crystal & space group & system & method & remark & result \\
\hline
MnFe$_{2}$Ni$_{3}$ & P4/nmm & (100) slab, t$_{film}$ = 3.5 Å & r²SCAN & - & density of states within about 0.2 eV of the Fermi level 0.585 states/eV per atom; largest spin moment on one atom 4.195 μB \\
LaScPd$_{2}$Ga$_{2}$ & P$\bar{3}$m1 & (10$\bar{1}$0) slab, t$_{film}$ = 3.8 Å & BLYP & doubtful & density of states within about 0.2 eV of the Fermi level 1.276 states/eV per atom \\
Mg5Rh4In & P4/mmm & - & r²SCAN & - & density of states within about 0.2 eV of the Fermi level 0.441 states/eV per atom \\
Sr$_{6}$Rh$_{2}$Ag & P$\bar{3}$1m & (10$\bar{1}$0) slab, t$_{film}$ = 12.7 Å & HSE06 & - & density of states within about 0.2 eV of the Fermi level 0.542 states/eV per atom \\